Simulation summary

When C5H5NO3 (Pnma) is calculated with rVV10, the lowest zone-center optical phonon frequency (negative if imaginary) is -50.70 1/cm. When tetragonal MgLi2PbS4 (magnesium lithium lead sulfide) (I-42m) is calculated with r2SCAN, the lowest zone-center optical phonon frequency (negative if imaginary) is 95.91 1/cm. When orthorhombic Os2Au5Si (osmium gold silicide) (Pbam) is calculated with PET-OMat-S (machine-learned potential), the lowest zone-center optical phonon frequency (negative if imaginary) is 32.57 1/cm. We ran PET-OMAD-S (machine-learned potential) on monoclinic Pb3Hg2Sn3S8 (lead mercury tin sulfide) (Cm) and found that its lowest zone-center optical phonon frequency (negative if imaginary) is -45.43 1/cm. When triclinic C10H7I2NO3S (P-1) is calculated with SevenNet-0+D3(BJ) (machine-learned potential) (remark: doubtful: it relaxed to a cell whose proportions differ from the given one's by over 8%), the lowest zone-center optical phonon frequency (negative if imaginary) is 17.84 1/cm. We ran PBEsol on Sn3SeTe2 (P-3m1) (-1% uniaxial strain along [0001]) and found that its lowest zone-center optical phonon frequency (negative if imaginary) is 26.39 1/cm. We ran PET-OMAD-S (machine-learned potential) on monoclinic W2GePt3 (Cm) and found that its lowest zone-center optical phonon frequency (negative if imaginary) is 71.95 1/cm. We ran HSE06 on cubic intermetallic Rh7Tl (Fm-3m) and found that its lowest zone-center optical phonon frequency (negative if imaginary) is 81.84 1/cm. When tetragonal intermetallic CrCo6Sn (P4/mmm) is calculated with PET-OMat-S (machine-learned potential), the lowest zone-center optical phonon frequency (negative if imaginary) is 118.2 1/cm. We ran PBEsol on tetragonal Ca2Ni4AgP3 (calcium nickel silver phosphide) (P-4m2) and found that its lowest zone-center optical phonon frequency (negative if imaginary) is 61.26 1/cm. When orthorhombic ordered HgSe0.125Te0.875 (Fmm2) is calculated with Stillinger-Weber (force field), the lowest zone-center optical phonon frequency (negative if imaginary) is 38.27 1/cm. We ran r2SCAN on a sheet of CdBr2 and found that its lowest zone-center optical phonon frequency (negative if imaginary) is 75.30 1/cm. We ran PBEsol on α-NbO2 (I41/a) and found that its lowest zone-center optical phonon frequency (negative if imaginary) is 66.02 1/cm. We ran MACE-MPA-0 (machine-learned potential) on tetragonal Ba2CaRuSe6 (barium calcium ruthenium selenide) (I4/m) and found that its lowest zone-center optical phonon frequency (negative if imaginary) is -70.40 1/cm. We ran PET-OMat-S (machine-learned potential) on tetragonal intermetallic Ba2Mg4AlSn3 (P-4m2) and found that its lowest zone-center optical phonon frequency (negative if imaginary) is -45.14 1/cm. We ran PET-OMat-S (machine-learned potential) on trigonal intermetallic LaAu2CdGa2 (P-3m1) and found that its lowest zone-center optical phonon frequency (negative if imaginary) is 31.07 1/cm. We ran PBEsol on orthorhombic Sc3CAs (Cmcm) and found that its lowest zone-center optical phonon frequency (negative if imaginary) is 123.1 1/cm. We ran PBEsol on tetragonal Ni2FeGaN (nickel iron gallium nitride) (P4/mmm) and found that its lowest zone-center optical phonon frequency (negative if imaginary) is 75.25 1/cm. We ran PBEsol on Cs2RbLaF6 (Fm-3m) and found that its lowest zone-center optical phonon frequency (negative if imaginary) is -88.99 1/cm, its mean electronic dielectric constant ε_∞ is 2.205, its orientationally averaged refractive index in the long-wavelength limit is 1.485 and its refractive index difference n_e − n_o is 0.000. When Pb4Ga4GeS12 (P-421c) (+1.2% biaxial strain in the (001) plane) is calculated with r2SCAN, the lowest zone-center optical phonon frequency (negative if imaginary) is 27.80 1/cm. When rhombohedral Zn2HfSiO6 (R3) is calculated with HISS, the lowest zone-center optical phonon frequency (negative if imaginary) is 64.69 1/cm. We ran r2SCAN on monoclinic Rb4HClBr2 (P2/m) and found that its lowest zone-center optical phonon frequency (negative if imaginary) is 35.72 1/cm. We ran PBEsol on monoclinic TiSi2O6 (C2) and found that its lowest zone-center optical phonon frequency (negative if imaginary) is 74.77 1/cm, its mean electronic dielectric constant ε_∞ is 2.886 and its orientationally averaged refractive index in the long-wavelength limit is 1.699. We ran PBEsol on CoPt4Ni2Cu (P4mm) and found that its lowest zone-center optical phonon frequency (negative if imaginary) is 54.57 1/cm.